Simulation summary

With r2SCAN with HSE06 band edges, we obtain for interstitial Mn in alpha-Si3N4 [P31c] (in the growth that favours it most, with chemical potentials relative to the elements of -0.26 eV for Mn) (remark: a lower state may be missing; not checked against measurements) a defect formation energy at the valence band maximum (q = -3) of 20.11 eV.